Crystal; Space group; Case; Theory; Remark; Result; observed
4H-SiC; P63mc; Ti on Si's site, on the quasi-cubic site of Si, net spin 0 μB at charge 0 and 1 μB at charge -1; HISS; this method missed its lab check; "transition level above valence band (0/-1) 3.06 eV; transition level below conduction band (0/-1) 0.62 eV"; SiC (4H, P63mc): defect level below the conduction band 0.16 eV (single crystal, for Ti, ionized acceptor, cubic site), defect level below the conduction band 0.117 eV (single crystal, for Ti, ionized acceptor, hexagonal site)
beta-Si3N4; -; S_N center, ground-state structure at each charge state q; HSE06; "a doubtful state; its two charges lie on unlike sites or axes; not checked against measurements"; "transition level above valence band (-1/-3) 4.69 eV; pressure coefficient of the transition level's height above the valence band (-1/-3) -24 meV/GPa; pressure coefficient of the transition level's depth below the conduction band (-1/-3) 38 meV/GPa"; -
corundum (Al2O3); -; Mo_Al center; DD-RSH-CAM; "less sure for a partly filled d or f shell; the host's gap may be too wide"; "transition level above valence band (+3/+2) 2.25 eV; transition level below conduction band (+3/+2) 7.73 eV; transition level above valence band (+2/+1) 3.13 eV; transition level below conduction band (+2/+1) 6.85 eV; transition level above valence band (+1/0) 4.41 eV; transition level below conduction band (+1/0) 5.57 eV"; -
an extra Co atom in amorphous HfO2; -; mean over cells' lowest sites; PBEsol on r2SCAN geometries; "not checked against measurements; a learned potential made the glass; this method may prefer other sites"; transition level above valence band (+3/+2) 1.24 eV; -
wurtzite GaN; P63mc; Mg on Ga's site next to interstitial F, in its lowest form at each charge; r²SCAN; not checked against measurements; "transition level above valence band (-1/-2) 0.87 eV; pressure coefficient of the transition level's height above the valence band (-1/-2) -4 meV/GPa; pressure coefficient of the transition level's depth below the conduction band (-1/-2) 39 meV/GPa"; -
wurtzite CdSe; -; N_Se center; DD-RSH-CAM; "spin-orbit coupling matters here, and is left out; a lower state may be missing; this method missed its lab check"; "transition level above valence band (0/-1) 0.86 eV; transition level below conduction band (0/-1) 1.24 eV"; -
an extra La atom in amorphous SiOCN with 11% H; -; mean over cells' lowest sites; DD-PBE0 on r2SCAN geometries; "not checked against measurements; the glass is a bond-switching model"; transition level above valence band (+3/+1) 2.50 eV; -
diamond cubic Si; Fd-3m; vacancy of Si, net spin 1 μB at charge +1 and 0 μB at charge 0; HSE06; "the spin is unsure; may be wrong, to judge by measurements"; "transition level above valence band (+1/0) 0.15 eV; transition level below conduction band (+1/0) 0.99 eV"; -
N adsorbed on free-standing single-layer 2H-MoSe2; -; -; r2SCAN+rVV10; "the same atoms are lower as another defect; such values missed their lab check"; "transition level above valence band (+1/0) -0.01 eV; transition level below conduction band (+1/0) 1.58 eV; transition level relative to the vacuum level (+1/0) -5.59 eV; transition level above valence band (0/-1) 1.34 eV; transition level below conduction band (0/-1) 0.23 eV; transition level relative to the vacuum level (0/-1) -4.24 eV"; -
O at an interstitial site in amorphous In-Ga-Zn oxide (In:Ga:Zn = 2:3:1 at. ratio); -; incorporated as peroxide when the defect charge is 0, one O forming bonds of 2.10 and 2.13 Å to In, the other of 1.91 Å to Ga and 2.33 Å to In; r²SCAN; "a learned potential made the glass; not checked against measurements, and a related check on crystals missed; one site in one model"; transition level above valence band (0/-2) 0.70 eV; -
an extra Ru atom in hydrogenated amorphous silicon carbonitride (SiCN:H) with 39% H; -; mean over cells' lowest sites; DD-PBE0 on r2SCAN geometries; "not checked against measurements; the glass is a bond-switching model; charge or spin leaves the guest in some cells; an electronic state is unsure; inside a band"; transition level above valence band (+3/+2) -0.32 eV; -
rhombohedral TiBaO3; R3m; C_i center; r2SCAN with HSE06 band edges; "a lower state may be missing; the host's gap is unsure"; "transition level above valence band (+4/+2) 2.61 eV; transition level below conduction band (+4/+2) 1.35 eV; transition level above valence band (+2/-1) 3.09 eV; transition level below conduction band (+2/-1) 0.87 eV; transition level above valence band (-1/-2) 3.44 eV; transition level below conduction band (-1/-2) 0.52 eV"; -
ceria (CeO2); Fm-3m; As on Ce's site; HSE06; "r2SCAN misplaces the host's 4f levels; the host's gap may be too narrow; this method missed its lab check"; "transition level above valence band (+1/0) 2.96 eV; transition level below conduction band (+1/0) 0.67 eV"; -
WO3; P21/c; Si_i center; DD-RSH-CAM + a hydrogenic model with r2SCAN's band mass; "a lower state may be missing; this method missed its lab check"; "transition level above valence band (+1/0) 3.88 eV; transition level below conduction band (+1/0) 0.01 eV"; -
free-standing WSi2N4 monolayer with N at the Si site; -; -; dielectric-dependent range-separated hybrid r2SCAN; "an unsure charge correction; such values missed their lab check"; "transition level above valence band (-1/-2) 2.38 eV; transition level below conduction band (-1/-2) 0.88 eV; transition level relative to the vacuum level (-1/-2) -3.41 eV"; -
ferroelectric NbLiO3; R3c; Ru_Nb center; DD-RSH-CAM; less sure for a partly filled d or f shell; "transition level above valence band (-2/-3) 4.74 eV; transition level below conduction band (-2/-3) 1.56 eV"; -
ordered Sc0.125Al0.875N; Cm; Ti_i center, atomically ordered alloy; DD-RSH-CAM; "a lower state may be missing; less sure for a partly filled d or f shell; a charge may not be stable; this method missed its lab check"; "transition level above valence band (0/-3) 5.74 eV; transition level below conduction band (0/-3) 0.27 eV"; -
monoclinic HfO2; P21/c; C_O center, O site with 3 Hf ligands, mean bond length 2.08 Å, net spin moment 0 μB when the charge is +4 and 1 μB when it is +3, metastable geometry at charge +4; HSE06; it has rearranged away from the named sites; "transition level above valence band (+4/+3) 2.40 eV; transition level below conduction band (+4/+3) 3.32 eV"; -
in-layer In interstitial in free-standing InSe monolayer; -; -; dielectric-dependent range-separated hybrid r2SCAN; "the same atoms are lower as another defect; such values missed their lab check"; "transition level above valence band (+1/0) 1.95 eV; transition level below conduction band (+1/0) 1.23 eV; transition level relative to the vacuum level (+1/0) -5.00 eV; transition level above valence band (0/-1) 2.47 eV; transition level below conduction band (0/-1) 0.71 eV; transition level relative to the vacuum level (0/-1) -4.47 eV"; -
monoclinic ZrO2; P21/c; Te on O's site, on the O site with 4 Zr neighbours at a mean 2.21 Å, net spin 1 μB at charge +5 and 0 μB at charge +4, in a metastable form at charge +4; r²SCAN; "it has rearranged away from the named sites; one charge is never the lowest (negative U); an unsure charge correction; this method missed its lab check"; "transition level above valence band (+5/+4) 0.69 eV; transition level below conduction band (+5/+4) 3.46 eV"; -
interstitial Pd inside the layer in free-standing monolayer 2H-WSe2; -; -; r2SCAN+rVV10 with spin–orbit coupling; "the same atoms are lower as another defect; such values missed their lab check"; "transition level above valence band (0/-1) 1.05 eV; transition level below conduction band (0/-1) 0.36 eV; transition level relative to the vacuum level (0/-1) -4.03 eV; transition level above valence band (-1/-2) 1.38 eV; transition level below conduction band (-1/-2) 0.03 eV; transition level relative to the vacuum level (-1/-2) -3.71 eV"; -
zinc-blende Si0.5Ge0.5; -; Ni_Si center, ordered-alloy cell, N↑ − N↓ equivalent to 1 μB with defect charge -1 and 2 μB with defect charge -2; DD-r2SCAN; the spin is unsure; "transition level above valence band (-1/-2) 0.69 eV; transition level below conduction band (-1/-2) 0.41 eV"; -
rutile GeO2; P42/mnm; Si_O center; r2SCAN with HSE06 band edges; "an unsure finite-size correction; the host's gap may be too narrow; the carriers probably lie mostly on the host's atoms"; "transition level above valence band (+4/+2) 2.32 eV; transition level below conduction band (+4/+2) 1.44 eV"; -
an extra Cu atom in borophosphosilicate glass with three B and two P to 14 Si; -; mean over cells' lowest sites; DD-PBE0 on r2SCAN geometries; "not checked against measurements; the glass is a bond-switching model"; "transition level above valence band (+2/+1) 3.29 eV; transition level above valence band (+1/-1) 6.77 eV"; -
C-type Y2O3; -; As_i center; r2SCAN with HSE06 band edges; "a lower state may be missing; the host's gap may be too narrow"; "transition level above valence band (+1/-1) 3.52 eV; transition level below conduction band (+1/-1) 2.13 eV; transition level above valence band (-1/-3) 3.99 eV; transition level below conduction band (-1/-3) 1.66 eV"; -
free-standing SnO monolayer with Sn at the O site; -; -; rev-vdW-DF2; "the same atoms are lower as another defect; such values missed their lab check"; "transition level above valence band (+1/0) 0.86 eV; transition level below conduction band (+1/0) 2.19 eV; transition level relative to the vacuum level (+1/0) -4.73 eV; transition level above valence band (0/-1) 2.10 eV; transition level below conduction band (0/-1) 0.95 eV; transition level relative to the vacuum level (0/-1) -3.48 eV"; -
Al7BN8; Cm; Ge_Al center, alloy with ordered site occupancy, 4b crystallographic site with 4 adjacent nitrogen atoms, 1.88 Å away on average; DD-RSH-CAM; "a charge may not be stable; the carriers may be the host's own; this method missed its lab check"; "transition level above valence band (-1/-2) 5.63 eV; transition level below conduction band (-1/-2) 0.28 eV"; -
Dy2O3; Ia-3; P on Dy's site, on the 8a site with 6 O neighbours at a mean 2.28 Å; HSE06; "the host's gap may be too narrow; 4f levels left out"; "transition level above valence band (+2/0) 3.34 eV; transition level below conduction band (+2/0) 2.13 eV"; -
tungstenite (WS2); P63/mmc; Cl_S center; G₀W₀@r2SCAN + r2SCAN+rVV10 relaxation energies; "not converged with the cell's size; not checked against measurements"; transition level above valence band (+1/0) 1.12 eV; -
C; Fd-3m; Be_C center, spin magnetic moments of 3 and 2 μB in charge states +1 and 0, respectively; HISS; "the spin is unsure; this method missed its lab check"; "transition level above valence band (+1/0) 0.24 eV; transition level below conduction band (+1/0) 5.78 eV"; -
sphalerite ZnSe; -; Fe_i center; HSE06; "a lower state may be missing; less sure for a partly filled d or f shell; the host's gap may be too narrow; this method missed its lab check"; "transition level above valence band (+2/+1) 1.10 eV; transition level below conduction band (+2/+1) 1.32 eV"; -
in-layer Ga interstitial in free-standing GaSe monolayer; -; -; r2SCAN+rVV10; "the same atoms are lower as another defect; such values missed their lab check"; "transition level above valence band (+1/0) 1.32 eV; transition level below conduction band (+1/0) 1.27 eV; transition level relative to the vacuum level (+1/0) -4.76 eV; transition level above valence band (0/-1) 1.71 eV; transition level below conduction band (0/-1) 0.88 eV; transition level relative to the vacuum level (0/-1) -4.37 eV"; -